Calculated properties

Compound & Symmetry & System & Method & Remark & Highest Γ-point phonon frequency [cm⁻¹] \\
\hline
MnFeNi$_6$ & P4/mmm & - & PET-OMat-S (machine-learned potential) & without LO-TO splitting & 283 \\
tungsten mononitride (WN) & P6$_3$mc & biaxially strained by -1.2% in the (0001) plane & DFT (PBE) & without LO-TO splitting & 719 \\